Calculated properties

B1 potassium bromide, at 2 GPa by r²SCAN -> a 6.397 Å, density ρ 3.020 g cm⁻³, average nearest-neighbor distance ⟨d<sub>NN</sub>⟩ 3.198 Å, shortest K–neighbor distance in the first coordination shell 3.198 Å, longest center-to-vertex distance in the K coordination polyhedron 3.198 Å, relative volume change -9.293 % [lab value: KBr (Fm-3m) at ambient pressure: a = 6.59 Å (298 K); KBr (rocksalt, Fm-3m) at ambient pressure: density 2.75 g/cm³]